DFT results

Q: What does DFT-r2SCAN give for Mg3Cu8In (P3m1)?
A: The spectral extent of optical hyperbolicity is 0.00 eV and the mean imaginary part of the interband dielectric function from 800 to 2500 nm is 57.

Task: estimate the DFT-r2SCAN result for Tb$_3$CuSnS$_7$ (P6$_3$).
Answer: average Bader charge of Tb 1.98 e, average Bader charge of Cu 0.38 e, average Bader charge of Sn 1.62 e and average Bader charge of S -1.13 e

Task: estimate the DFT-HSE06 result for KBaCuBr$_4$ (P2$_1$/m).
Answer: theoretical smallest valence-to-conduction band separation at the same k-point 3.99 eV and theoretical energy gap including spin-orbit interaction 3.95 eV

Q: What does r2SCAN+rVV10 give for ScIBr (P2$_1$/m)?
A: The magnetic moment per atom is 0.00 μB/atom.

Task: estimate the DFT-r2SCAN result for HfPd4Al5 (P4/mmm).
Answer: colour parameter L* 77, a* value 3, b* (CIELAB color) 11 and C* value in CIELAB color space 11

Q: What does DFT-r2SCAN give for NaCaF$_3$ (Pnma)?
A: The modulus of the calcium nuclear quadrupole coupling e²Qq/h is 1.69 MHz and the highest NQR transition frequency for Ca is 0.360 MHz.

Task: estimate the DFT-HSE06 result for Na$_2$BaTiO$_4$ (I$\bar{4}$2m).
Answer: theoretical E$_{gap}$ 5.72 eV

Task: estimate the DFT-r2SCAN result for Ca$_8$GaAl$_2$ (C2/m).
Answer: μ_0M_s 0.027 T and spin polarization at E$_F$ 56 %

Q: What does DFT-r2SCAN give for Pd9BiSb2 (P4/mmm)?
A: The 400–700 nm absorption cross section per volume of a sphere in water in the small-particle limit is 14 μm²/μm³ and the 700–1350 nm absorption cross section per volume of a sphere in water in the small-particle limit is 4.4 μm²/μm³.

Q: What does DFT-r2SCAN give for BaSrMgF6 (P-31c)?
A: The heat of formation is -3.98 eV/atom.

Q: What does r2SCAN+rVV10 give for C4H4N4O2Zn (P21/c)?
A: The electron occupation of the 3d subshell per zinc atom is 9.9, the normalized first moment of the occupied Zn 3d projected density of states about the VBM is -4.15 eV, the electron occupation of the 2p subshell per carbon atom is 2.6, the normalized first moment of the occupied C 2p projected density of states about the VBM is -4.73 eV, the electron occupation of the 2p subshell per oxygen atom is 4.8 and the normalized first moment of the occupied O 2p projected density of states about the VBM is -3.09 eV.

Q: What does DFT-r2SCAN give for Y$_3$RuAl$_3$ (C2/m)?
A: The interband imaginary permittivity ε″ at 0.5 eV is 70, the interband imaginary permittivity ε″ at 0.75 eV is 49, the interband imaginary permittivity ε″ at 1 eV is 36, the interband imaginary permittivity ε″ at 1.25 eV is 28, the interband imaginary permittivity ε″ at 1.5 eV is 20 and the interband imaginary permittivity ε″ at 2 eV is 15.